formula  case  method  remark  result
gaseous AsH(NEt2)2  name: bis(diethylamino)arsine  binary-encounter-Bethe (BEB) theory on Hartree-Fock orbitals with an ωB97M-V threshold  not checked against measurements  σ_ion (total, electron impact, 8 eV) 0.0696 Å²; σ_ion (total, electron impact, 10 eV) 0.543 Å²; σ_ion (total, electron impact, 12 eV) 1.48 Å²; σ_ion (total, electron impact, 15 eV) 3.80 Å²; σ_ion (total, electron impact, 20 eV) 10.1 Å²; σ_ion (total, electron impact, 30 eV) 19.7 Å²
gaseous SiH2(NsBu2)  name: (di-sec-butylamido)dihydridosilicon  binary-encounter-Bethe (BEB) theory on G0W0 levels//ωB97X-D3(BJ)  not checked against measurements  σ_ion (total, electron impact, 8 eV) 0.170 Å²; σ_ion (total, electron impact, 10 eV) 0.657 Å²; σ_ion (total, electron impact, 12 eV) 1.38 Å²; σ_ion (total, electron impact, 15 eV) 4.44 Å²; σ_ion (total, electron impact, 20 eV) 11.3 Å²; σ_ion (total, electron impact, 30 eV) 21.2 Å²
gaseous BH(NEtMe)  name: (ethylmethylamido)hydridoboron  binary-encounter-Bethe (BEB) theory on G0W0 levels//ωB97X-D3(BJ)  not checked against measurements  σ_ion (total, electron impact, 8 eV) 0.0395 Å²; σ_ion (total, electron impact, 10 eV) 0.336 Å²; σ_ion (total, electron impact, 12 eV) 0.834 Å²; σ_ion (total, electron impact, 15 eV) 1.97 Å²; σ_ion (total, electron impact, 20 eV) 4.94 Å²; σ_ion (total, electron impact, 30 eV) 9.34 Å²
gaseous Hf(NEtMe)2  name: bis(ethylmethylamido)hafnium  binary-encounter-Bethe (BEB) theory on G0W0 levels//ωB97X-D3(BJ)  not checked against measurements  σ_ion (total, electron impact, 8 eV) 1.33 Å²; σ_ion (total, electron impact, 10 eV) 2.96 Å²; σ_ion (total, electron impact, 12 eV) 4.61 Å²; σ_ion (total, electron impact, 15 eV) 7.79 Å²; σ_ion (total, electron impact, 20 eV) 14.1 Å²; σ_ion (total, electron impact, 30 eV) 22.6 Å²
gaseous ScH2  name: scandium dihydride  binary-encounter-Bethe (BEB) theory on G0W0 levels//ωB97X-D3(BJ)  not checked against measurements  σ_ion (total, electron impact, 8 eV) 0.173 Å²; σ_ion (total, electron impact, 10 eV) 0.564 Å²; σ_ion (total, electron impact, 12 eV) 1.47 Å²; σ_ion (total, electron impact, 15 eV) 2.70 Å²; σ_ion (total, electron impact, 20 eV) 4.11 Å²; σ_ion (total, electron impact, 30 eV) 5.44 Å²
gaseous W(CO)(N2)  name: carbonyl(dinitrogen)tungsten  binary-encounter-Bethe (BEB) theory on G0W0 levels//ωB97X-D3(BJ)  not checked against measurements; a ground state's spin is unsure  σ_ion (total, electron impact, 8 eV) 0.472 Å²; σ_ion (total, electron impact, 10 eV) 1.89 Å²; σ_ion (total, electron impact, 12 eV) 3.16 Å²; σ_ion (total, electron impact, 15 eV) 4.72 Å²; σ_ion (total, electron impact, 20 eV) 7.34 Å²; σ_ion (total, electron impact, 30 eV) 10.9 Å²
gaseous In(NMe2)  name: (dimethylamido)indium  binary-encounter-Bethe (BEB) theory on Hartree-Fock orbitals with an ωB97M-V threshold  not checked against measurements  σ_ion (total, electron impact, 8 eV) 0.142 Å²
gaseous V(OMe)2  name: dimethoxovanadium  binary-encounter-Bethe (BEB) theory on G0W0 levels//ωB97X-D3(BJ)  not checked against measurements  σ_ion (total, electron impact, 8 eV) 0.0418 Å²; σ_ion (total, electron impact, 10 eV) 0.351 Å²; σ_ion (total, electron impact, 12 eV) 1.12 Å²; σ_ion (total, electron impact, 15 eV) 2.49 Å²; σ_ion (total, electron impact, 20 eV) 5.43 Å²; σ_ion (total, electron impact, 30 eV) 9.61 Å²
gaseous Mg(NMe2)  name: (dimethylamido)magnesium  binary-encounter-Bethe (BEB) theory on G0W0 levels//ωB97X-D3(BJ)  not checked against measurements  σ_ion (total, electron impact, 8 eV) 0.304 Å²; σ_ion (total, electron impact, 10 eV) 1.30 Å²; σ_ion (total, electron impact, 12 eV) 2.28 Å²; σ_ion (total, electron impact, 15 eV) 3.89 Å²; σ_ion (total, electron impact, 20 eV) 6.71 Å²; σ_ion (total, electron impact, 30 eV) 10.2 Å²
gaseous Sn(dmae)2  name: bis(2-dimethylaminoethoxo)tin  binary-encounter-Bethe (BEB) theory on G0W0 levels//ωB97X-D3(BJ)  not checked against measurements  σ_ion (total, electron impact, 8 eV) 0.151 Å²; σ_ion (total, electron impact, 10 eV) 1.06 Å²; σ_ion (total, electron impact, 12 eV) 2.77 Å²; σ_ion (total, electron impact, 15 eV) 6.36 Å²; σ_ion (total, electron impact, 20 eV) 14.2 Å²; σ_ion (total, electron impact, 30 eV) 25.7 Å²
gaseous Zr(NMe2)4  name: tetrakis(dimethylamido)zirconium (TDMAZ)  binary-encounter-Bethe (BEB) theory on G0W0 levels//ωB97X-D3(BJ)  not checked against measurements  σ_ion (total, electron impact, 8 eV) 0.106 Å²; σ_ion (total, electron impact, 10 eV) 1.57 Å²; σ_ion (total, electron impact, 12 eV) 3.49 Å²; σ_ion (total, electron impact, 15 eV) 7.47 Å²; σ_ion (total, electron impact, 20 eV) 16.5 Å²; σ_ion (total, electron impact, 30 eV) 29.2 Å²